formula; symmetry; case; functional; result
CO₂; Ima2, no. 46; oxygen-site phosphorus (P_O) (site 2 of 3), with 12.5% phosphorus; DFT-LDA; "net magnetic moment of the simulation cell (spin only) 1 Bohr magnetons; maximum spin magnetic moment on a single atom 0.773 Bohr magnetons"
NiMnGe; P6₃/mmc, no. 194; germanium-site aluminum (Al_Ge), 8.33% Al-doped, at a (0001) biaxial strain of -2% (ordered structure's axes); GGA-PBE; "lattice parameter a 4.003 Å; c lattice constant 5.315 Å; average distance from the impurity site to the 3 nearest atoms 2.321 Å; relative variation of the volume per atom -0.073 %"
Sc4AlInN6; Cmmm; (010) surface, 13.4 Å film; RPBE; electron affinity χ 3.17 eV
Ge₂N₂O; Cmc2₁, no. 36; (110) facet, 9.8 Å thin film; HSE06@PBE; electron affinity χ 4.17 eV